Computed values

## freestanding Hf₀.₅Zr₀.₅O₂ membrane with (211) faces and 5 cation layers, derived from the antipolar orthorhombic Pbca polymorph, hkl in the 10.0 × 5.2 × 5.1 Å setting, alternating-plane Hf/Zr ordering, in-plane lattice free to relax, areas as cut from the crystal, unpassivated
r2SCAN on r2SCAN+rVV10 geometries results
remark: not checked against measurements
surface energy γ (mean of both faces): 1.28 J m-2
E_rel (reference: bulk monoclinic P21/c): 400.4 meV per cation
energy of the parent bulk crystal relative to the bulk monoclinic (P21/c) phase: 40.9 meV per cation
magnitude of the vacuum potential step across the slab: 0.06 eV